DFT results

Within B3LYP-D4/C-PCM with 12 explicit outer waters, the [RhCl₂(H₂O)₄]⁺ cation in water (octahedral, S = 0) is found to have an average bond distance r(Rh–Cl) of 2.351 Å, an average Rh–OH₂ bond length of 2.074 Å, a H-bond count with outer waters (solute as donor) of 8 and a total number of HBs accepted from the outer solvating waters of 5.
Within B3LYP-D4/C-PCM with 12 explicit outer waters, [RhCl₄(H₂O)₂]- (solvent: water) (octahedral, S = 0) is found to have an average bond distance r(Rh–Cl) of 2.374 Å, an average Rh–OH₂ bond length of 2.104 Å, a H-bond count with outer waters (solute as donor) of 4 and a total number of HBs accepted from the outer solvating waters of 7.